Computed values

DFT-HSE06 gives interstitial magnesium (Mg_i) in fluorite calcium fluoride (remark: the guest may have taken a host atom's site) a distance from the Mg atom to its nearest neighbour, F (charge 0) of 2.08 Å.
ωB97X-D3(BJ) gives gaseous NbBr2⁺ (triplet, cation of: niobium dibromide) a Nb-Br distance (center to ligand) of 2.331 Å and a Br-Nb-Br angle of 117 degrees.
PBEsol ΔSCF on r2SCAN+rVV10 geometries predicts that a surface Ru atom (bonded to 9 Ru, and to Br of the adsorbate; level with the adsorbate-free surface's top heavy atom; one of 6 alike) beside reacted Br2 (split into 2 × Br (on Ru)) on clean (0001) surface of ruthenium (0.99 nm⁻² coverage) (remark: other products may be lower) has a core-level Ru 3d5/2 binding energy (from the Fermi level, calibrated to one measured line) of 279.71 eV and a core-level Ru 3d5/2 binding-energy shift (relative to the substrate's own line) of -0.28 eV.
B2GP-PLYP-D3(BJ)//ωB97X-D3(BJ) gives the gas-phase DEA channel RhCl(CO) + e⁻ → RhCl⁻ + CO (remark: not checked against measurements; a ground state's spin is unsure) a thermochemical threshold energy at 0 K of 0.61 eV.
transition-state theory on ωB97M-V//r2SCAN+rVV10 gives the reaction O-Hf(C5H5)(NMe2)(OH)* + H2O → O-Hf(C5H5)(OH)2* + HNMe2 (co-reactant's ligand exchange; following O-H* + HfCp(NMe2)3 → O-Hf(C5H5)(NMe2)2* + HNMe2 and then O-Hf(C5H5)(NMe2)2* + H2O → O-Hf(C5H5)(NMe2)(OH)* + HNMe2; the grafted Hf is bonded to one O of the surface) on α-cristobalite SiO2(101) surface with a single-silanol density of 4.9 nm⁻² (1.63 nm² supercell) (remark: r2SCAN+rVV10 missed its lab check on barriers) a log10 of the rate of crossing the barrier in s⁻¹ (from the gas at 1 Torr, per free site, 100 °C) of 5.1, a log10 of the rate of crossing the barrier in s⁻¹ (from the gas at 1 Torr, per free site, 200 °C) of 4.1, a log10 of the rate of crossing the barrier in s⁻¹ (from the gas at 1 Torr, per free site, 300 °C) of 3.4, a log10 of the rate of crossing the barrier in s⁻¹ (from the gas at 1 Torr, per free site, 400 °C) of 3.0, a log10 of the rate constant of crossing the barrier in s⁻¹ (from the adsorbed state, 100 °C) of 8.3 and a log10 of the rate constant of crossing the barrier in s⁻¹ (from the adsorbed state, 200 °C) of 8.9.
HSE06+rVV10 on r2SCAN+rVV10 geometries gives K/1H-WSe2 monolayer with one upper-face Se monovacancy (one K atom, no substrate) (remark: the same calculation in r2SCAN+rVV10 missed its lab check) a binding energy (at its deepest site, against the free atom, positive if bound) of 2.45 eV, an energy relative to the free atom (at the transition state for passing through) of 6.03 eV, an energy relative to an adatom on the pristine sheet (at its deepest site) of -1.31 eV and an energy relative to an adatom on the pristine sheet (at the transition state for passing through) of 7.18 eV.
DFT-PBEsol predicts that randomly placed Al atoms on Cu sites in CuAl2 (space group I4/mcm) (6.2 per 100 lattice sites, or 19% of the Cu sites) has a density of states at the Fermi level of 0.29 states/(eV atom).
LAK + Boltzmann transport with a constant relaxation time predicts that SrHg2Sn2 (space group C2/m) (r2SCAN-optimized geometry with lattice parameters b < c < a) (remark: the same calculation in r2SCAN missed its lab check on Hall coefficients for a constant mean free path; a component's sign depends on the scattering that is assumed) has an ordinary weak-field Hall coefficient at 295 K (negative if electron-like) (averaged over directions) of -0.607 ×10⁻¹⁰ m³/C.